Relaxed structures from a DFT study of a free-standing 0.94 nm diameter [110] nanowire of Al3Ti (I4/mmm); D022 structure, 24 atoms per repeat

They can include metastable forms, forms that only their symmetry keeps from distorting, and reference structures, such as a clean host or a free molecule. Many lattices were held, and may come from another functional.

A wire (18 Al and 6 Ti atoms), relaxed in PBEsol:
24
Lattice="5.4055 0 0 0 19.2 0 0 -9.6 16.6277" pbc="T F F"
Al 1.398 3.364 4.978
Al 4.007 3.364 4.978
Al 1.398 6.236 4.978
Al 4.007 6.236 4.978
Al 0 1.875 6.815
Ti 0 4.8 6.794
Al 0 7.725 6.815
Al 2.703 4.8 6.947
Ti 2.703 2.098 6.966
Ti 2.703 7.502 6.966
Al 1.338 0.825 9.004
Al 4.067 0.825 9.004
Al 1.345 3.48 8.988
Al 4.06 3.48 8.988
Al 1.345 6.12 8.988
Al 4.06 6.12 8.988
Al 1.338 8.775 9.004
Al 4.067 8.775 9.004
Al 2.703 2.068 10.998
Ti 0 2.171 10.993
Ti 0 7.429 10.993
Al 2.703 7.532 10.998
Al 0 4.8 11.173
Ti 2.703 4.8 11.198

A wire (18 Al and 6 Ti atoms), relaxed in r2SCAN:
24
Lattice="5.4055 0 0 0 19.2 0 0 -9.6 16.6277" pbc="T F F"
Al 1.396 3.354 4.983
Al 4.01 3.354 4.983
Al 1.396 6.246 4.983
Al 4.01 6.246 4.983
Al 0 1.876 6.823
Ti 0 4.8 6.798
Al 0 7.724 6.823
Al 2.703 4.8 6.936
Ti 2.703 2.073 6.963
Ti 2.703 7.527 6.963
Al 1.336 0.815 9.006
Al 4.069 0.815 9.006
Al 1.344 3.471 8.984
Al 4.061 3.471 8.984
Al 1.344 6.129 8.984
Al 4.061 6.129 8.984
Al 1.336 8.785 9.007
Al 4.069 8.785 9.007
Al 2.703 2.065 10.977
Ti 0 2.157 11.015
Ti 0 7.443 11.016
Al 2.703 7.534 10.977
Al 0 4.8 11.13
Ti 2.703 4.8 11.216

A wire (18 Al and 6 Ti atoms, spin-polarized), relaxed in r2SCAN:
24
Lattice="5.4055 0 0 0 19.2 0 0 -9.6 16.6277" pbc="T F F"
Al 1.374 3.373 4.912
Al 4.032 3.373 4.912
Al 1.374 6.217 4.905
Al 4.032 6.217 4.905
Al 0 1.962 6.895
Ti 0 4.802 6.899
Al 2.703 4.801 6.912
Al 0 7.63 6.916
Ti 2.703 2.157 6.988
Ti 2.703 7.447 6.986
Al 1.35 0.785 8.96
Al 4.056 0.785 8.96
Al 1.36 3.465 9.037
Al 4.046 3.465 9.037
Al 1.36 6.137 9.039
Al 4.045 6.137 9.039
Al 1.351 8.82 8.964
Al 4.055 8.82 8.964
Al 2.703 1.996 10.993
Ti 0 2.097 11.024
Ti 0 7.504 11.023
Al 2.703 7.606 10.995
Al 0 4.801 11.073
Ti 2.703 4.801 11.193
